Simulation summary

At the HISS level, the Pd-Au-In compound Pd8AuIn2 (C2/m, no. 12) shows a DOS near EF (about ±0.4 eV) of 0.282 states/eV per atom.
According to r2SCAN, the Au_Ni defect (site 2 of 3) in barium nickel oxide Ba6Ni5O15 (R32, no. 155) (1/5 substitution) (remark: doubtful) has a substitution energy E_sub of 3.4 eV.
According to HSEsol, the V_Fe[0] defect in Lu-Fe-Al compound LuFe4Al8 (I4/mmm, no. 139) (calculated in a cell of 26 atoms) has a DOS near EF (about ±0.4 eV) of 0.315 states/eV per atom, a spin polarization near the Fermi level of -26.69 %, a net magnetic moment of the simulation cell (spin only) of 15.63 μ_B and a maximum local spin moment of 2.637 μ_B.
At the PET-OMat-S (machine-learned potential) level, the (110) surface plane of Ti-Ta-Co-Al compound Ti3TaCoAl5 (P4mm, no. 99) (5.9 Å slab) shows a surface formation energy of 1.7 J m-2.
According to LC-ωPBE, the Fe_Mn defect in orthorhombic perovskite MnKF3 (Pnma, no. 62) (1/8 substitution) (remark: not the ground state) has a calculated largest energy gap near the Fermi level of 9.398 eV, a calculated E_LUMO − E_HOMO of 9.398 eV, a net magnetic moment of the simulation cell (spin only) of 39 μ_B and a maximum local spin moment of 4.457 μ_B.
At the HSE06+D3(BJ) level, the V_S[0] defect (site 3 of 6) in hafnium niobium platinum sulfide HfNbPtS6 (P3m1, no. 156) (36-site supercell, all Δμ = 0 relative to the elemental phases) (remark: doubtful: it includes the strain energy of another functional's geometry) shows a formation enthalpy of 2.1 eV.
At the PBEsol level, the (10-10) surface plane of yttrium palladium zinc germanide Y3PdZn3Ge2 (P-62m, no. 189) (5.9 Å slab) shows a calculated energy band gap of 0.0 eV.
At the r2SCAN level, the lead cadmium tin telluride Pb2CdSnTe4 (R3m, no. 160) shows a lattice parameter along the a axis of 4.517 angstrom and a c-axis lattice parameter of 44.08 angstrom.
According to r²SCAN+D3(BJ), a neutral S-on-Sn antisite (site 1 of 2) in TiSn2PtS8 (P2/m) (24-atom cell, from the pure elements) has a formation enthalpy of 3.2 eV.
At the r2SCAN level, ZnAl (P4/nmm) shows a lattice parameter along the a axis of 2.804 angstrom and a c-axis lattice parameter of 7.720 angstrom.
At the r2SCAN level, Au substituting for Hg (site 1 of 2) in AgHgSBr (Pmma) (12.5% Au) shows a lattice parameter along the a axis of 10.70 angstrom, a b lattice parameter of 4.488 angstrom, a c-axis lattice parameter of 8.929 angstrom, an average distance from the dopant site to its 2 nearest neighbors of 2.301 angstrom and a volumetric strain based on volume per atom of -1.389 %.
According to HSE06, the yttrium scandium nitride YScN2 (P-3m1, no. 164) has a calculated largest energy gap near the Fermi level of 0.885 eV and a calculated E_LUMO − E_HOMO of 0.885 eV.
At the DD-r²SCANH level, the In_Pb defect (site 2 of 2) in lead zirconium titanium oxide Pb2ZrTiO6 (R3m, no. 160) (1/8 substitution) shows a calculated E_LUMO − E_HOMO of 1.805 eV, a net magnetic moment of the simulation cell (spin only) of 1 μ_B and a maximum local spin moment of 0.259 μ_B.
At the r2SCAN level, the Cd_Mg defect in Sr-Mg compound Sr4Mg3 (Cmmm, no. 65) (1/12 substitution) shows a DOS near EF (about ±0.4 eV) of 1.018 states/eV per atom.
At the HISS level, the (110) surface plane of Mg-Pt-Ag-Ga compound MgPtAgGa (F-43m, no. 216) (8.9 Å slab) shows a calculated energy band gap of 0.0 eV.
According to HSE06, the titanium vanadium niobium oxide TiV2NbO8 (Cmm2, no. 35) has a DOS near EF (about ±0.4 eV) of 0.001 states/eV per atom and a maximum local spin moment of 1.615 μ_B.
According to MACE-MPA-0 (machine-learned potential), the Sn_Sb defect in Ca3SbBr3 (Pm-3m, no. 221) (1/4 substitution) has a substitution energy E_sub of 1.6 eV.
At the PBEsol level, the (11-20) surface plane of In4P3As (P3m1, no. 156) (10.5 Å slab) shows an electron affinity (EA) of 4.1 eV.
According to rev-vdW-DF2, the V_C[0] defect (site 5 of 6) in WNb3Si2C6 (P3m1, no. 156) (calculated in a cell of 36 atoms) has a DOS near EF (about ±0.4 eV) of 0.469 states/eV per atom.
At the r2SCAN level, the As_Se defect in Pb4SSeTe2 (R-3m, no. 166) (1/4 substitution) shows a calculated largest energy gap near the Fermi level of 0.589 eV and a calculated E_LUMO − E_HOMO of 0.000 eV.
According to WC, PtPd2Te3Se3 (P3m1) has a DOS near EF (about ±0.2 eV) of 0.456 states/eV per atom.
According to HSE06, the In_Si defect in magnesium nickel silicide MgNi2Si2 (I4/mmm, no. 139) (1/10 substitution) has a substitution energy E_sub of 1.4 eV.
At the HSE12s level, the (11-20) surface plane of Ba-Ir compound BaIr (P63/mmc, no. 194) (10.9 Å slab) shows a DOS near EF (about ±0.2 eV) of 0.931 states/eV per atom.
According to r2SCAN, the Ta_Nb defect in Nb-Rh compound Nb3Rh (Pm-3n, no. 223) (1/24 substitution) has a lattice parameter along the a axis of 5.148 angstrom, an average distance from the dopant site to its 14 nearest neighbors of 2.988 angstrom and a volumetric strain based on volume per atom of -0.022 %.
According to r2SCAN, the Mo_V defect in mcbirneyite (V2Cu3O8) (1/4 substitution) has a lattice parameter along the a axis of 5.188 angstrom, a b lattice parameter of 5.385 angstrom, a c-axis lattice parameter of 6.552 angstrom, an average distance from the dopant site to its 4 nearest neighbors of 1.783 angstrom and a volumetric strain based on volume per atom of 2.324 %.
At the r2SCAN level, the (100) surface plane of titanium tungsten germanide Ti2WGe2 (P4/mbm, no. 127) (13.2 Å slab) shows a DOS near EF (about ±0.2 eV) of 0.598 states/eV per atom.
At the r2SCAN level, InTlNi6Y4Ge8 (I-42m, no. 121) shows a DOS near EF (about ±0.4 eV) of 0.362 states/eV per atom and a mixing enthalpy with respect to P-4m2 Y2Ni3TlGe4 and P-4m2 Y2Ni3InGe4 of 0.271 meV atom⁻¹.
At the r²SCAN+rVV10 level, the Sr-Ru-Ga compound Sr2RuGa3 (P63/mmc, no. 194) shows a V/N of 21 Å³/atom.
According to PET-OMAD-S (machine-learned potential), the (11-20) surface plane of Pb4GeTe5 (R-3m, no. 166) (4.5 Å slab) has a surface formation energy of 0.2 J m-2.
At the r2SCAN level, the V_Zn[0] defect in Sc-Co-Zn compound Sc3Co2Zn3 (P-62m, no. 189) (calculated in a cell of 24 atoms) shows an average displacement of first-nearest-neighbor atoms away from the defect site of 0.022 angstrom and a max. displacement of host atoms of 0.292 angstrom.
According to PBEsol+D3(BJ), the (010) surface plane of cadmium mercury zinc telluride CdHgZn2Te4 (Cm, no. 8) (8.8 Å slab) has an electron affinity (EA) of 3.6 eV.
According to r2SCAN, the (11-20) surface plane of gold cobalt oxide AuCoO2 (R-3m, no. 166) (10.0 Å slab) has a surface formation energy of 1.4 J m-2.